| Formula | Space group | Functional | Calculated smallest direct gap [eV] |
|---|---|---|---|
| ordered Rb₀.₅K₀.₅N₃ | P4/nbm | hybrid DFT (HSE06) | 5.44 |